Compound & Space group & Theory & max. thickness-shear k² [%] & max. e31,f (clamped film) [C/m2] & Maximum piezoelectric energy-harvesting figure of merit (FOM) [GPa] \\
\hline
SrPtWO6 & P312 & DFT (r2SCAN) & 1.2 & 0.41 & 1.3 \\
LaSrPS & R3m, no. 160 & r2SCAN+rVV10 and r2SCAN & 0.7 & 0.22 & 0.31 \\
Cd2HgS3 & Cc, no. 9 & r2SCAN+rVV10 and r2SCAN & 7.8 & 0.55 & 2.6 \\
SrLaAlO4 (LSAO) & I4mm, no. 107 & DFT (r2SCAN) & 4.2 & 0.90 & 4.6 \\
WYO4 & C2, no. 5 & r2SCAN+U and HSE06 & 7.2 & 1.41 & 7.8 \\
Bi4Cu3La3 & I-43d, no. 220 & r2SCAN+rVV10 and r2SCAN & 0.9 & 0.36 & 0.5 \\
NbSrAsO6 & P312, no. 149 & DFT (r2SCAN) & 1.0 & 0.44 & 1.3 \\
Ba4SbAsO & I4mm, no. 107 & r2SCAN+rVV10 and r2SCAN & 0.6 & 0.20 & 0.28 \\
BaLiB3S6 & Cc, no. 9 & DFT (r2SCAN) & 0.8 & 0.15 & 0.34 \\
CaAlSiN3 (calcium aluminum silicon nitride) & P2_1, no. 4 & DFT (r2SCAN) & 4.4 & 0.77 & 6.5 \\
MgSr2AsP & Cmc2_1, no. 36 & r2SCAN+rVV10 and r2SCAN & 4.0 & 0.50 & 2.1 \\
KNiPO4 (potassium nickel phosphate) & Pna2_1, no. 33 & r2SCAN+U and HSE06 & 2.5 & 0.29 & 1.4 \\
Cd2TeSe & P-4m2 & r2SCAN+rVV10 and r2SCAN & 1.1 & 0.16 & 0.3 \\
GaCdAsS & R3m, no. 160 & DFT (r2SCAN) & 0.1 & 0.09 & 0.1 \\
Li2SrSiO4 (lithium strontium orthosilicate) & P3_121, no. 152 & DFT (r2SCAN) & 0.9 & 0.26 & 0.95 \\
MgSrBaP2 & Cmc2_1, no. 36 & r2SCAN+rVV10 and r2SCAN & 6.6 & 0.56 & 2.4 \\
I-copper tungsten sulfide & - & r2SCAN+rVV10 and r2SCAN & 0.2 & 0.05 & 0 \\
defect chalcopyrite cadmium selenogallate & I-4, no. 82 & r2SCAN+rVV10 and r2SCAN & 1.3 & 0.19 & 0.43 \\
BaBe(PO4)F & Cc & DFT (r2SCAN) & 1.3 & 0.25 & 0.68 \\
Ba2CdAs2 & Cmc21 & r2SCAN+rVV10 and r2SCAN & 7.8 & 0.70 & 3.2 \\
tetragonal yttrium digermanate & - & DFT (r2SCAN) & 0.0 & 0.08 & 0.1 \\
CuLa3GeS7 & P6_3, no. 173 & DFT (r2SCAN) & 5.2 & 0.75 & 3.7 \\
NbRhNiO6 & P4_2nm, no. 102 & r2SCAN+U and HSE06 & 2.4 & 2.29 & 10.3 \\
InPSeS3 & P1, no. 1 & r2SCAN+rVV10 and r2SCAN & 2.9 & 0.31 & 1.0 \\
AsP5 & Cm, no. 8 & r2SCAN+rVV10 and r2SCAN & 0.4 & 0.15 & 0.26 \\
γ-phosphorus(V) nitride & - & DFT (r2SCAN) & 5.3 & 0.54 & 4.1 \\
half-Heusler BiCoZr & - & DFT (r2SCAN) & 4.3 & 1.05 & 4.3 \\
4H-PbI2 & P63mc & r2SCAN+rVV10 and r2SCAN & 0.4 & 0.07 & 0.04 \\
SrAg2SiS4 & I222 & DFT (r2SCAN) & 0.9 & 0.16 & 0.23 \\
Sn2B2O5 & P1, no. 1 & DFT (r2SCAN) & 2.6 & 0.42 & 1.6 \\
ordered CdGe0.5Si0.5As2 & I-4, no. 82 & r2SCAN+rVV10 and r2SCAN & 0.4 & 0.15 & 0.2 \\
Be2PN3 & Cmc21 & DFT (r2SCAN) & 0.3 & 0.21 & 0.6 \\